First-principles data

Q: What does B2GP-PLYP-D3(BJ)//ωB97X-D3(BJ) give for gaseous Ga(acac)3 (name: tris(acetylacetonato)gallium) (remark: not checked against measurements)?
A: The vertical ionization energy is 8.24 eV, the AIE is 7.57 eV, the EA_adiab is 0.02 eV and the anion vertical detachment energy is 0.48 eV.

Q: What does rev-vdW-DF2 give for atomic Cl adsorbed on bare NiAl(110) (coverage 1.08 per nm²) (remark: the same calculation in r2SCAN+rVV10 missed its lab check)?
A: The energy of adsorption, negative when adsorption is favorable is -3.32 eV and the energy of adsorption from half an isolated Cl2 molecule is -1.91 eV.

Q: What does harmonic transition-state theory on RPBE//rev-vdW-DF2 give for the reaction SiH3OC(CH3)(CHC(CH3)(O))* → acac* + SiH3* on Si-terminated MnP-type RhSi(011) (axes b < a < c) (acac: acetylacetonate) (remark: a lower, chelated state may have been missed; DFT didn't follow the whole path)?
A: The 200 °C forward rate constant, log10(k/s⁻¹) is 4.7, the 300 °C forward rate constant, log10(k/s⁻¹) is 6.3 and the 400 °C forward rate constant, log10(k/s⁻¹) is 7.4.

Q: What does ωB97M-V//r²SCAN+rVV10 give for B2H6 adsorbed on Si(110) covered by a monolayer of hydrogen (one atom bound to each uppermost Si) (supercell area of 1.25 nm²) (remark: not checked against measurements)?
A: The adsorption energy of the intact molecule, negative when bound is -0.23 eV.